Computed values

| Formula | Case | Functional | Remark | ¹¹⁵In C_Q [MHz] |
|---|---|---|---|---|
| low-density amorphous InGaZnO4 (5.24 g/cm³) | In atom (bonded to 5 O at 2.08 to 2.20 Å), defect-free, quenched sample 8 | HSE06 on r²SCAN geometries | such values missed their lab check, which had only other elements; a learned potential made the glass | 163 |